Crystal & Symmetry & System & Method & Remark & Result \\
\hline
Si(100)-(2×1):Cl with one Cl on each dimer atom & - & etch step (*Si)SiCl3 + Cl(g) → *Si• + SiCl4(g) (Cl• breaking the last Si-Si back bond; once the site has reacted with 2 Cl2; Ge in place of one of the site's Si neighbours), 1.18 nm^2 surface supercell & transition-state theory on HSE06-D3(BJ)//r²SCAN+rVV10 with a CCSD(T) cluster correction & this method missed its lab check on barriers; a lower path may exist; includes the strain of a crowded layer; semilocal DFT tends to lower or remove radicals' barriers & log10 k$_{ads}$→TS (s⁻¹) at 25 °C, adsorbed state as reactant 0.3; log10 k$_{ads}$→TS (s⁻¹) at 250 °C, adsorbed state as reactant 5.5 \\
bixbyite In$_2$O$_3$ & No. 206 & In vacancy, charge +1, spin 1, on the In site with 6 O at a mean 2.19 Å, about C1 symmetry, nucleus: In with 6 O at 2.12 to 2.47 Å, 4.17 Å from the atom with the most spin, mean of 2 alike & PBEsol on HSE06 geometries & a lower, rearranged state exists; the state is in doubt; the isotropic part lacks core polarization & A$_{iso}$(¹¹⁵In) -18.6 MHz; axial component of the ¹¹⁵In hyperfine tensor, (A∥ − a$_{iso}$)/2 0.41 MHz \\
low-density amorphous InGaZnO$_4$ (5.53 g/cm³) & - & O atom (bonded to 1 In, 1 Ga and 1 Zn; 3.22 Å from the defect) at interstitial H (charge -1; as H on metal; nearest metals Zn at 1.6 Å, Zn at 1.7 Å, Zn at 2.5 Å, Zn at 2.9 Å and Zn at 3.1 Å) & HSE06 on r²SCAN geometries & such values missed their lab check; a learned potential made the glass; usually not the lowest form at this charge; includes a lasting rearrangement of the glass & nuclear quadrupole coupling constant C_Q of ¹⁷O 5.17 MHz \\
In-Ga-Zn oxide (amorphous, 2:1:2 metal atomic ratio) & - & metal atom (of those within 4 Å) whose 1s level changes most at interstitial H (charge +1) & LAK ΔSCF on r²SCAN geometries & not checked against measurements; a learned potential made the glass; without the cell's charged background, about 0.2 eV higher per unit of positive charge; some sites aren't minima in HSE06; some sites include a lasting rearrangement of the glass & Zn 2p BE shift vs. the defect-free film's Zn mean (average of 7 Zn sites) -0.01 eV; Zn 2p CLS (min. of 7 Zn sites, site BE minus average Zn BE in the defect-free film) -0.46 eV; E$_b$(Zn 2p, highest of 7 Zn sites) − E$_b$(Zn 2p, defect-free film mean) 0.22 eV \\
gaseous MoCl5⁻ & - & triplet, anion of: molybdenum pentachloride & B2GP-PLYP-D3(BJ)//ωB97X-D3(BJ) & the singlet is spin-contaminated, so the true gap is probably about twice this & electronic energy of the singlet state with respect to the triplet state 0.37 eV \\
zinc-blende AlSb & - & Zr-for-Al substitution & r²SCAN+rVV10 & the spin is unsure & N$_{unpaired}$ (q = +1) 0.0; N$_{unpaired}$ (q = 0) 1; N$_{unpaired}$ (q = -1) 2; local magnetic moment on the Zr atom in charge state 0, within its PAW sphere 0.60 Bohr magnetons; local magnetic moment on the Zr atom in charge state -1, within its PAW sphere 0.86 Bohr magnetons \\
F-terminated m-ZrO$_2$(-111) (18.0 F nm⁻²) & - & reaction Zr(C2H5)3* + F* → Zr vacancy + ZrF(C2H5)3(g) at a top Zr atom (originally bonded to already come out onto the surface, 6.4 Å from its site, and has 6 F), reconstructed surface, 1.33 nm² cell & RPBE//r²SCAN+rVV10 & not checked against measurements; includes a rearrangement of the surface; the surface has many rebuilt forms, and lower ones may exist; the surface is metastable, as it has a lower form & desorption energy of the etching product 0.13 eV \\
gas-phase reaction Si(NH2)(OMe)3 → Si(NH2)(OMe)2 + OMe & - & - & r²SCAN-D4//PBE0-D3(BJ) & not checked against measurements & bond dissociation energy at 298 K (as an enthalpy) 476.8 kJ mol⁻¹ \\
In-Ga-Zn oxide (amorphous, 2:1:1 metal atomic ratio) & - & O atom (bonded to 1 Ga and 3 Zn; 2.89 Å from the defect) at an O vacancy (charge +2; the missing O was bonded to 2 Ga and 1 Zn; nearest metals Zn at 2.0 Å, Ga at 2.2 Å, Ga at 2.3 Å, Ga at 2.5 Å and Ga at 3.3 Å) & r²SCAN & such values missed their lab check; a learned potential made the glass & nuclear quadrupole coupling constant C_Q of ¹⁷O -2.78 MHz; EFG asymmetry parameter η 0.26 \\
B2 AuCd & Pm-3m & - & TASK & not checked against measurements; the lattice has imaginary phonons at 295 K in one or more functionals & Fermi surface area (both spin channels included) 32.8 Å⁻²; mean Fermi velocity v$_F$ 16.9 ×10⁵ m/s; density of states at the Fermi level 0.230 states/(eV atom) \\
reaction Al(CH3CH(CH2)CH3)(Cp)* → Al(CH3CH(CH2)CH3)* + (Cp)* on Al-terminated Al3Ta(110) & - & - & rev-vdW-DF2 & this method puts whole depositions too far uphill & reaction energy E$_{rxn}$, non-interacting separate adsorbates 0.08 eV \\
TiTaN2 & I41/amd & interstitial W, an ordered alloy & optB86b-vdW on r²SCAN geometries & not checked against measurements & W defect formation energy (reference: elemental bulk W) 9.42 eV \\
β-Si$_3$N$_4$(0001) substrate with reactive-site densities of 6.0 NH$_2$/nm² and 6.0 NH/nm² & - & reaction N-H* + AlCl3 → N-AlCl2* + HCl (first ligand exchange), periodic surface cell, 1.50 nm² & r²SCAN+rVV10 & the saddle may be that of another motion & zero-point vibrational contribution to the activation energy out of the adsorbed precursor state -0.12 eV; ΔZPE of the transition state relative to the separated reactants -0.09 eV \\
antipolar Pbca phase of Hf$_{0.5}$Zr$_{0.5}$O$_2$ with 6.25% Si substitution on the cation sublattice & - & 0% biaxial strain relative to the polar phase's (001) plane, lowest-energy orientation for this phase, one Hf$_{15}$Zr$_{15}$Si$_2$O$_{64}$ SQS cell & LDA & not checked against measurements & calculated energy band gap (counting any defect levels) 3.56 eV \\
wurtzite AlN & - & Li-for-Al substitution, neutral charge state, spin moment 2 μ$_B$, defect density 1×10²⁰ cm⁻³, orientationally averaged & r²SCAN + T-matrix and Boltzmann transport & this method missed its lab check; leaves out scattering by the defect's spin or reorientation; the change in the bonds probably reaches beyond the atoms calculated; rough, as its electronic state depends on the k-points & κ$_{lat}$ at 300 K with boundary scattering (L = 20 nm) 26.1 W/mK; κ$_{lat}$ at 300 K with boundary scattering (L = 100 nm) 50.3 W/mK; κ$_{lat}$ at 300 K with boundary scattering (L = 1000 nm) 84.2 W/mK \\
In-Ga-Zn oxide (amorphous, 1:2:1 metal atomic ratio) & - & Zn atom (bonded to 5 O at 2.00 to 2.24 Å), quenched, defect-free, sample ID 4 & HSE06 on r²SCAN geometries & such values missed their lab check; a learned potential made the glass & ⁶⁷Zn quadrupole coupling constant (C_Q) 22.2 MHz \\